DFT results

Formula & System & Method & Remark & ⁶⁷Zn C_Q [MHz] \\
\hline
InGaZnO$_{4}$ in the amorphous phase & Zn atom (bonded to 5 O; 3.94 Å from the defect) at interstitial H (charge -1; as a hydroxyl; nearest metals Ga at 2.5 Å, Zn at 2.7 Å, In at 3.0 Å, In at 3.2 Å and Zn at 3.6 Å) & HSE06 on r2SCAN geometries & such values missed their lab check; a learned potential made the glass; metals trap two of the electrons, and in HSE06 such forms are almost never as stable as charge +1; includes a lasting rearrangement of the glass & 22.5 \\